Simulation summary

When a gallium dopant on an indium site (site 1 of 2) in Pd12In3Sn (P4/mmm, tetragonal) (1 in 6) is calculated with PBEsol, the energy of substitution is 0.0 eV.

We ran HSEsol+SOC on an isolated sheet of SnAs (R3m, rhombohedral) (1 layer) and found that its ionization potential is 5.7 eV.

We ran MACE-MPA-0 (machine-learned potential) on FeNi3B2 (C2, monoclinic) and found that its bulk modulus K is 237 GPa.

We ran r2SCAN on a germanium dopant on a silicon site in HfRh4Zn2Si (P4/mmm, tetragonal) (1 in 4) and found that its electronic density of states near the Fermi level (within about 0.4 eV) is 0.235 states/eV per atom.